With PBEsol on r2SCAN+rVV10 geometries, we obtain for a freestanding anatase (I41/amd) TiO2 (001) slab with 6 cation layers (2×2 cell, with 3 × (O replaced by 2 F) on each face per 57 Å² cell) (remark: not checked against measurements; these methods wrongly put other TiO2 phases below rutile) an energy relative to the bulk rutile (P42/mnm) phase and free HF and H2O at 0 K of -177.7 meV per cation and an energy of the parent bulk crystal relative to bulk rutile (P42/mnm) of -63.4 meV per cation.